First-principles data

Q: What does r²SCAN+rVV10//PBE0-D3(BJ) give for the gas-phase reaction MoF5 → MoF4 + F?
A: The enthalpy change for the reaction at 298 K is 430.8 kJ/mol.

Q: What does CCSD(T)//ωB97X-D3(BJ) give for the oxidative addition reaction RhCl(CO)2 + SiH2Cl2 → RhH(SiHCl2)Cl(CO)2 in the gas phase (remark: the same calculation in ωB97M-V missed its lab check on transition metals' reaction enthalpies)?
A: The molar reaction enthalpy Δ_rH at T = 298 K is -95.7 kJ/mol.